GGA-PBEsol run on CdI3K (space group Pm-3m), at 4 GPa (remark: without LO-TO splitting) finished: maximum zone-center phonon frequency (no LO-TO splitting) = 175 cm⁻¹
GGA-PBEsol run on Os (space group P6_3/mmc), +0.75% biaxial strain in the (0001) plane finished: density of states N(E) averaged over approximately E_F ± 0.2 eV = 0.579 states/eV per atom, mean Fermi velocity ⟨v_F⟩ = 7.877 10⁵ m/s, strain energy E_s = 4.291 meV/atom, avg. in-plane stress (+ = tension) = 6.548 GPa
PET-OMat-S+D3(BJ) (machine-learned potential) run on hexagonal La2O3 (space group P-3m1), -1.5% biaxial strain in the (0001) plane finished: strain energy E_s = 5.214 meV/atom, avg. in-plane stress (+ = tension) = -3.450 GPa
GGA-PBEsol run on Ni3Cu3Sn2 (space group Pmm2), +3.6% uniaxial strain along [001] finished: density of states N(E) averaged over approximately E_F ± 0.2 eV = 0.580 states/eV per atom
PET-MAD-S 1.6 (machine-learned potential) run on F2Ge (space group P4_2/mnm) (remark: doubtful: it includes the strain energy of another functional's geometry) finished: formation energy per atom = -1.96 eV atom⁻¹ [measured: F2Ge (P212121): formation enthalpy -157.3 kcal/mol (single crystal, 298 K, fluorine bomb calorimetry)]
GGA-PBE run on Al2C4Hf3Nb3 (space group P3m1) finished: density of states N(E) averaged over approximately E_F ± 0.4 eV = 0.330 states/eV per atom
PBE0@PBE run on ordered Ge0.5Si0.5O2 (space group P2_1/c) finished: calculated minimum direct band gap = 5.730 eV
PBE+U run on F2MoO3V (space group Cmcm) finished: largest local spin magnetic moment μ_spin = 2.590 μ_B
GGA-PBE run on MoReS4, 2D form (remark: without LO-TO splitting) finished: maximum zone-center phonon frequency (no LO-TO splitting) = 408 cm⁻¹
GGA-PBE run on wurtzite CdS (space group P63mc), +3% biaxial strain in the (0001) plane finished: strain perpendicular to the (0001) plane = -2.571 %
GGA-PBE run on Ge2NbO6Sb (space group Amm2) (remark: doubtful: it includes the strain energy of another functional's geometry) finished: formation energy per atom = -1.47 eV atom⁻¹
PBE0 run on H6Na3O7V (space group R3) finished: calculated bandgap = 6.30 eV
GGA-PBEsol run on CoNi2RuSi8 (space group R3m), at 8 GPa finished: a-axis lattice constant = 3.750 angstrom, unit-cell parameter c = 37.62 angstrom, crystallographic density D_x = 5.459 g/cm^3, average nearest-neighbor distance ⟨d_NN⟩ = 2.281 angstrom, shortest Ru nearest-neighbour distance = 2.348 angstrom, longest Ru bond length in the first coordination shell = 2.474 angstrom
PET-OMAD-S (machine-learned potential) run on Ag2Hg (space group P-6m2) (remark: without LO-TO splitting) finished: maximum zone-center phonon frequency (no LO-TO splitting) = 154 cm⁻¹
GGA-PBEsol run on Au3Cd2 (space group P-3m1) finished: crystallographic density D_x = 13.46 g/cm^3, average nearest-neighbor distance ⟨d_NN⟩ = 2.763 angstrom, a-axis lattice constant = 4.539 angstrom, unit-cell parameter c = 5.641 angstrom, average Cd-site bond length (11 nearest neighbors) = 3.029 angstrom
r²SCAN run on GeO8TiZr2 (space group Cm), +2% biaxial strain in the (100) plane finished: cell volume per atom = 13.5 Å3/atom
GLLB-SC run on GaScAl2O6 (space group R3), -2.25% biaxial strain in the (0001) plane finished: effective mass of electrons = 0.48 mₑ
PET-OMat-S (machine-learned potential) run on MnCuZnAl (space group P4mm), +2.25% shear strain between [100] and [001] finished: strain energy E_s = 1.935 meV/atom, shear stress τ = 2.094 GPa
r²SCAN run on La6AlPb (space group P4/mmm) finished: density of states N(E) averaged over approximately E_F ± 0.2 eV = 1.307 states/eV per atom
r²SCAN run on C8Si7Zr (space group P3m1) finished: cell volume per atom = 11.0 Å3/atom
MACE-MPA-0 (machine-learned potential) run on TiSi3C4 (space group P-4m2), +2.4% uniaxial strain along [001] finished: strain energy E_s = 3.848 meV/atom, σ (uniaxial, tension positive) = 4.646 GPa
r²SCAN run on CsNbWO6 (space group Imma), +1.5% biaxial strain in the (100) plane finished: effective mass of electrons = 0.80 mₑ
SevenNet-l3i5 (machine-learned potential) run on O4TaTi (space group P-4m2) (remark: without LO-TO splitting) finished: maximum zone-center phonon frequency (no LO-TO splitting) = 625 cm⁻¹
r²SCAN run on ordered Ta0.5Nb0.5P (space group Imm2), -1.2% biaxial strain in the (010) plane finished: frequency of the lowest Γ-point optical mode (negative values denote imaginary frequencies) = 164.8 cm⁻¹